Crystal, Symmetry, Case, Theory, Work of adhesion to Ag(111) by PBEsol [J/m²], Wetting ratio with Ag(111) by PBEsol
Nb₁₂InSn₃, No. 47, partner: Ag(111), PBEsol, 2.59, 1.30